| compound | system | functional | remark | result |
|---|---|---|---|---|
| AbC AcB-stacked ZrSSe on ZrSe2, with ZrSSe ordered Se-Zr-S from the bottom | site letters run upward, cations lowercase and anions uppercase, layers constrained to equal in-plane lattice constants | optB86b-vdW | not checked against measurements | electrostatic potential step (vacuum above minus below) 132.8 mV; interlayer shear mode of rigid layers 14.9 cm-1; interlayer breathing mode of rigid layers 33.9 cm-1 |
| bilayer of GaSe-type Ga2SSe (Se-Ga-Ga-S from the bottom) on GaS in AbbA AccA stacking | site letters run upward, cations lowercase and anions uppercase, layers constrained to equal in-plane lattice constants | rev-vdW-DF2 | not checked against measurements | electrostatic potential step (vacuum above minus below) -268.8 mV |
| a bilayer of GaSe-type Ga2SSe (S-Ga-Ga-Se from the bottom) on HfS2 in AbC BaaB stacking | sites lettered from the bottom, anions in capitals, strained to a common lattice | HSE06-D3(BJ) on r²SCAN+rVV10 geometries | not checked against measurements | electrostatic potential step (vacuum above minus below) 175.2 mV |
| HfSSe(S-Hf-Se)/HfSe2, halfway between AbC AbC and AbC BcA, HfSSe on top and its atoms listed from the bottom | site letters run upward, cations lowercase and anions uppercase, layers constrained to equal in-plane lattice constants | rev-vdW-DF2 | not checked against measurements | electrostatic potential step (vacuum above minus below) -36.4 mV |
| parallel bilayer of GaSe-type InS on SnSe2 midway between AbC AbbA and AbC BccB stacking | site letters run upward, cations lowercase and anions uppercase, layers constrained to equal in-plane lattice constants | HSE06-D3(BJ) on r²SCAN+rVV10 geometries | not checked against measurements | electrostatic potential step (vacuum above minus below) 1.6 mV |
| bilayer H-WTe2 with 3R-type AbA BcB stacking | stacking written from the bottom layer up, anion sites capitalized | r²SCAN+rVV10 | not checked against measurements | electrostatic potential step (vacuum above minus below) -50.2 mV; splitting of the top two valence bands at K 61 meV; mean electrostatic potential at the upper layer's atoms minus the lower's -48.5 mV; electron transfer from the lower layer to the upper 1.41 ×10¹² cm⁻² |
| monolayer InS (GaSe type) on monolayer ZrSe2, parallel-stacked, AbC BccB | site letters run upward, cations lowercase and anions uppercase, layers constrained to equal in-plane lattice constants | rev-vdW-DF2 | not checked against measurements | electrostatic potential step (vacuum above minus below) -53.7 mV; interlayer shear mode of rigid layers 11.5 cm-1; interlayer breathing mode of rigid layers 29.0 cm-1 |
| a bilayer of SnSSe (S-Sn-Se from the bottom) on SnS2 in AbC CbA stacking | sites lettered from the bottom, anions in capitals, strained to a common lattice | HSE06-D3(BJ) on r²SCAN+rVV10 geometries | not checked against measurements | electrostatic potential step (vacuum above minus below) 317.4 mV |
| bilayer of GaSe-type GaInS2 (S-In-Ga-S from the bottom) on HfSe2 in AbC CbbC stacking | site letters run upward, cations lowercase and anions uppercase, layers constrained to equal in-plane lattice constants | rev-vdW-DF2 | not checked against measurements | electrostatic potential step (vacuum above minus below) 379.5 mV |
| bilayer of boron phosphide on WSSe (Se-W-S from the bottom) in AbA Ca stacking | site letters run upward, cations lowercase and anions uppercase, layers constrained to equal in-plane lattice constants | optB86b-vdW | not checked against measurements | electrostatic potential step (vacuum above minus below) -568.8 mV; interlayer breathing mode of rigid layers 50.7 cm-1 |
| SnSSe/PtSe2 heterobilayer (SnSSe on top, ordered Se-Sn-S from the bottom) at the midpoint between the AbC AcB and AbC BaC stackings | site letters run upward, cations lowercase and anions uppercase, layers constrained to equal in-plane lattice constants | optB86b-vdW | not checked against measurements | electrostatic potential step (vacuum above minus below) -248.2 mV |
| bilayer of BiTeCl (Te-Bi-Cl from the bottom) in AbC AbC stacking | stacking written from the bottom layer up, anion sites capitalized | optB86b-vdW | not checked against measurements | electrostatic potential step (vacuum above minus below) -1975.5 mV; interlayer shear mode of rigid layers 14.1 cm-1; interlayer breathing mode of rigid layers 22.6 cm-1 |